[OFR2] Ba4Ag2Ga (space group R-3m): average DOS within approximately ±0.4 eV of the Fermi level = 0.808 states/eV per atom
[PBEsol] intermetallic NbRh (space group No. 10), Pt(Rh) defect (site 2 of 2), sublattice concentration 1/12: average DOS within approximately ±0.4 eV of the Fermi level = 0.930 states/eV per atom
[PBEsol] HfTi₂Fe₃Ir₃Ga₃ (space group No. 44): average DOS within approximately ±0.4 eV of the Fermi level = 0.344 states/eV per atom
[HLE17] ordered Cs₀.₅K₀.₅InPb (space group No. 99), Ca(K) defect, sublattice concentration 1/4 (remark: doubtful): average DOS within approximately ±0.4 eV of the Fermi level = 0.234 states/eV per atom
[AM05] ordered Hf₀.₅Zr₀.₂₅Ti₀.₂₅Ir₂Zn (space group No. 44): average DOS within approximately ±0.4 eV of the Fermi level = 0.371 states/eV per atom
[HSE06] intermetallic Sc₃ZrCo₈ (space group No. 160), V(Co)⁰ defect (site 2 of 4), 36 atoms/cell (remark: doubtful: the cells may be in different spin or electronic states, so their differences needn't come from the stated change): average DOS within approximately ±0.4 eV of the Fermi level = 0.753 states/eV per atom
[AM05] Sr4GaSi3 (space group Pmm2), As substituting for Si (site 1 of 3), 1 in 12: average DOS within approximately ±0.4 eV of the Fermi level = 0.446 states/eV per atom
[PBEsol] strontium magnesium gold germanide (Sr₂MgAu₄Ge₃) (space group No. 115), Ni(Au) defect (site 1 of 3), sublattice concentration 1/16: average DOS within approximately ±0.4 eV of the Fermi level = 0.424 states/eV per atom